{"compound": "bare Mo(110)", "system": "tris(tert-butoxy)(hydroxy)silane adsorbed, 1.12 nm² cell", "method": "r2SCAN+rVV10", "remark": "crowded by its periodic images; the adsorbed molecule has a nearly broken bond", "change in the cell's dipole moment on adsorption (positive if its positive end points outward) [e Å]": 1.08, "change in work function on adsorption [eV]": -1.79, "zero-point correction to the adsorption energy [eV]": -0.11, "harmonic entropy of adsorption (250 °C, 1 bar) [J/(mol K)]": -240}
{"compound": "diamond cubic Si", "space_group": "Fd-3m", "system": "Ge on Si's site next to Zn on Si's site, charge 0, spin 1, about Cs symmetry, nucleus: Si with 4 Si at 2.36 Å, 3.83 Å from the atom with the most spin, mean of 2 alike", "method": "HSE06", "remark": "the ground state is unsure", "net spin on the atom (in its Voronoi cell) [electrons]": 0.035, "net s spin on the atom (in its PAW sphere) [electrons]": 0.002, "net p spin on the atom (in its PAW sphere) [electrons]": 0.015, "net d spin on the atom (in its PAW sphere) [electrons]": 0.001}
{"compound": "(Ca, Ta)-codoped AlN in the rocksalt structure (33.3% and 16.7% of cation sites, respectively)", "system": "zero external stress, random alloy modelled by one Al₂₄Ca₁₆Ta₈N₄₈ SQS", "method": "r2SCAN+rVV10", "remark": "not checked against measurements", "lattice constant a [Å]": 4.483}
{"compound": "the gas-phase reaction Nb(OiPr)5 + NH3 → Nb(NH2)(OiPr)4 + iPrOH", "method": "ωB97M-V//PBE0-D3(BJ)", "remark": "not checked against measurements; the saddle lies below the separated products; the barrier from the reactants' complex may be much higher", "activation enthalpy at 298 K (one step, from separated reactants) [kJ/mol]": 12.5, "Gibbs energy of activation at 298 K and 1 bar (one step, from separated reactants) [kJ/mol]": 67, "Gibbs energy of activation at 500 K and 1 bar (one step, from separated reactants) [kJ/mol]": 103, "Gibbs energy of activation at 700 K and 1 bar (one step, from separated reactants) [kJ/mol]": 138}
{"compound": "gas-phase dissociative ionization e⁻ + SiH3(SiMe3) → SiH3 + SiMe3⁺ + 2 e⁻", "method": "r2SCAN-D4//ωB97X-D3(BJ)", "remark": "not checked against measurements", "thermochemical threshold energy at 0 K [eV]": 9.40}
{"compound": "cubic indium(III) oxide", "system": "N interstitial (Nᵢ), charge +1, spin 1, about C1 symmetry, nucleus: In with 6 O at 2.09 to 2.36 Å and 1 N at 2.33 Å, 2.33 Å from the atom with the most spin", "method": "HSE06", "quadrupole coupling eQVzz/h of ¹¹⁵In [MHz]": 137, "field-gradient asymmetry η": 0.61, "net spin on the atom (in its Voronoi cell) [electrons]": 0.010, "net s spin on the atom (in its PAW sphere) [electrons]": -0.003, "net p spin on the atom (in its PAW sphere) [electrons]": -0.002, "net d spin on the atom (in its PAW sphere) [electrons]": 0.009}
{"compound": "amorphous mixed oxide of indium, gallium and zinc in the atomic proportions 3:1:2", "system": "O atom (bonded to 1 In, 1 Ga and 2 Zn at 1.85 to 2.43 Å), quenched sample no. 3, free of defects", "method": "r2SCAN", "remark": "such values missed their lab check; a learned potential made the glass", "quadrupole coupling C_Q of ¹⁷O [MHz]": -3.79, "field-gradient asymmetry η": 0.62}
{"compound": "tetragonal rutile stannic oxide", "system": "O-site N (N_O), charge 0, spin 1/2, about C2v symmetry, nucleus: N with 3 Sn at 2.10 to 2.11 Å, part of the defect and with the most spin", "method": "r2SCAN on HSE06 geometries", "quadrupole coupling eQVzz/h of ¹⁴N [MHz]": 4.26, "net spin on the atom (in its Voronoi cell) [electrons]": 0.922}
{"compound": "RuAl", "space_group": "Pm-3m", "system": "dissolved Cu, rich limits set by the pure elements or spontaneous vacancies, ignoring other compounds", "method": "PBEsol on r2SCAN geometries", "remark": "the same calculation in r2SCAN missed its lab check; this route is in doubt", "equilibrium activation energy of diffusion by Ru vacancies, from its most stable site (Ru-rich) [eV]": 4.07, "equilibrium activation energy of diffusion by Al vacancies, from its most stable site (Ru-rich) [eV]": 6.42, "equilibrium activation energy of diffusion by Ru vacancies, from its most stable site (Al-rich) [eV]": 2.82, "equilibrium activation energy of diffusion by Al vacancies, from its most stable site (Al-rich) [eV]": 10.17}
{"compound": "hydroxylated monoclinic HfO₂(001), with 7.6 bridging OH per nm², after replacing 7.6 OH per nm² by Cl", "system": "reaction OH(surface) + HCl(g) → Cl(surface) + H2O(g), A = 1.05 nm² per surface cell", "method": "rev-vdW-DF2//r2SCAN+rVV10", "remark": "not checked against measurements", "mean reaction energy (from zero up to this coverage) [eV]": 0.15, "mean reaction energy (from 5.7 per nm² up to this coverage) [eV]": 0.39}
{"compound": "F2 adsorbed on β-Si3N4(0001) with 6.0 NH2 and 6.0 NH per nm²", "system": "coverage 0.67 per nm², reacted: split into NH2F (with NH2 from the surface, unbound) and F (on Si), 1 F-F bond opened", "method": "r2SCAN+rVV10", "remark": "not checked against measurements", "reactive adsorption energy from the gas (negative if exothermic) [eV]": -4.14}
{"compound": "clean Mo(110) vs. amorphous SiO₂ with 4.1 OH/nm²", "system": "initial uptake of bis(ethylbenzene)molybdenum after the inhibitor 3-hexyne (100 Pa; a full layer wherever it stays), P_prec = 10 Pa", "method": "transition-state theory on optB88-vdW//r2SCAN+rVV10 (no better than guessing on published processes)", "remark": "r2SCAN+rVV10 missed its lab check on sticking probabilities; first steps on ideal surfaces, not a film's selectivity; one patch of a glass that a learned potential made; the limits are for a further step that takes 1 s or no time; the slab has a lower form; this approach missed its lab check on selectivity; uptake on Mo(110) is rough; uptake on SiO2 is rough", "lower limit of log10 of the uptake rate on Mo(110) over that on SiO2 (150 °C)": -18.0, "lower limit of log10 of the uptake rate on Mo(110) over that on SiO2 (250 °C)": -13.7, "lower limit of log10 of the uptake rate on Mo(110) over that on SiO2 (350 °C)": -11.6, "upper limit of log10 of the uptake rate on Mo(110) over that on SiO2 (150 °C)": -14.9, "upper limit of log10 of the uptake rate on Mo(110) over that on SiO2 (250 °C)": -9.4, "upper limit of log10 of the uptake rate on Mo(110) over that on SiO2 (350 °C)": -5.7}
{"compound": "hydrogen-covered silicon (001) 2×1 surface", "system": "reaction SiCl4(g) + H* → SiCl3* + HCl(g) (exchange with a surface group; the two bonds swap partners) at a surface Ge atom next to Ge, lateral cell area of 2.36 nm²", "method": "RPBE//r2SCAN+rVV10", "remark": "not checked against measurements", "adsorption energy before reaction (negative if bound) [eV]": 0.28, "reaction energy (from the separated reactants to the separated products) [eV]": 0.72}
{"compound": "neutral P atom interacting with a neutral Kr atom in vacuum", "system": "for the lowest-energy unrestricted determinant found", "method": "scalar-relativistic r2SCAN", "expectation value of S² (0.2 Å apart)": 0.75, "expectation value of S² (0.25 Å apart)": 3.75, "expectation value of S² (0.3 Å apart)": 3.76, "expectation value of S² (0.35 Å apart)": 3.76, "expectation value of S² (0.4 Å apart)": 3.76, "expectation value of S² (0.45 Å apart)": 3.75}
{"compound": "the transition state of the gas-phase ligand exchange Rh(CH2CHCH2)(CO)2 + Si2H6 → RhH(CO)2 + CH2CHCH2SiH2SiH3", "system": "singlet path, step 2 of 2", "method": "ωB97X-D3(BJ)", "Si-C distance (bond that the reaction forms) [Å]": 2.09, "Si-C Mayer bond order (bond that the reaction forms)": 0.77}
{"compound": "wurtzite gallium(III) nitride", "space_group": "P6₃mc, no. 186", "system": "F interstitial (Fᵢ), charge 0, spin 1/2, about Cs symmetry, nucleus: F with 1 Ga at 1.87 Å and 1 N at 2.14 Å, part of the defect, 2.14 Å from the atom with the most spin", "method": "r2SCAN on HSE06 geometries", "remark": "this charge is never the stable one; in a test radical the isotropic part was over 25% off the all-electron value", "isotropic ¹⁹F hyperfine coupling a [MHz]": 337, "axial ¹⁹F hyperfine coupling b (A∥ = a + 2b) [MHz]": 154}